- rubidium hydrosulfide (Cmcm, orthorhombic): PET-OMat-S (machine-learned potential) volume per atom 27.3 Å³/atom
- BaCd2Cs2Se4 (C2/m, monoclinic), +1.2% uniaxial strain along [100]: r²SCAN distance from barium to the furthest atom in its first coordination sphere 3.863 angstrom, average transverse strain -0.199 %
- CuO2Y2 (I4/mmm, tetragonal), on the lattice of Y2AuO2: GGA-PBEsol D(E) averaged from about 0.2 eV below to about 0.2 eV above EF 0.221 states/eV per atom
- Au2P2Zr (P-3m1, trigonal): HSE theoretical bandgap 0.00 eV